Simulation summary

According to LAK on r²SCAN geometries, an O atom (bonded to 3 Ga; 3.64 Å from the defect) at interstitial H (charge +1; as a hydroxyl; nearest metals Ga at 2.5 Å, Ga at 2.7 Å, In at 2.8 Å, Ga at 3.3 Å and Ga at 3.9 Å) in reduced-density amorphous InGaZnO$_{4}$ (ρ = 4.75 g cm⁻³) (remark: such values missed their lab check; a learned potential made the glass; includes a lasting rearrangement of the glass) has a quadrupole coupling C_Q of ¹⁷O of 5.32 MHz.